Computed values

| crystal | space group | system | method | remark | result |
|---|---|---|---|---|---|
| LuFeNO | P4/mmm | spins parallel | AM05 | - | magnetization M 0.96 μ_B/atom |
| Sn3TeSeS4 | - | 2D sheet | DFT-PBEsol | doubtful | ionisation energy 6.00 eV |
| Sc3S4 | C2/m, no. 12 | - | DFT-r2SCAN | - | volume 20.2 Å³/atom |
| MgTi3N | Pm-3m | - | DFT (LDA) | - | bulk elastic modulus 159 GPa |
| hafnium sesquioxide (Hf2O3) | C2/m, no. 12 | uniaxially strained by -1.5% along [010] | DFT-r2SCAN | - | computed electronic band gap 0.00 eV |
| HfWMn4 | P-3m1, no. 164 | - | DFT-r2SCAN | - | C33 410.8 GPa; C44 71.76 GPa; Poisson's ratio νH in the Hill approximation 0.368; longitudinal sound velocity vl (polycrystalline) 5.432 km s⁻¹; transverse sound velocity vt of the polycrystalline aggregate 2.480 km s⁻¹; Debye temperature ΘD from the average sound velocity 354.9 K |
| Mg2CdZnO4 | P3m1, no. 156 | - | r2SCAN+D4 | - | volume 12.8 Å³/atom |
| Hg3Zn3Se4Te2 | Cm, no. 8 | +1.6% (100) biaxial strain | DFT-HSE06 | - | unit-cell parameter a 15.69 angstrom; b-axis length 4.372 angstrom; lattice parameter c 10.44 angstrom; density 6.619 g/cm³; ⟨dNN⟩ 2.573 angstrom; shortest Te–neighbor distance in the first coordination shell 2.646 angstrom |
| LiCoC4O4 | I-4m2 | - | DD-PBE0 | - | computed electronic band gap 5.58 eV |
| TaCoIr | P6_3/mmc, no. 194 | - | DFT-HSE06 | - | bulk elastic modulus 312 GPa |
| KAlSe2 | I4/mcm, no. 140 | - | PBEsol+D3(BJ) | doubtful: it includes the strain energy of another functional's geometry | formation energy from the elements -1.11 eV per atom |
| Nb7Ge | Pm-3 | - | PET-OMat-S (machine-learned potential) | - | softest optical mode frequency at q = 0 (negative if unstable) 106.0 1/cm |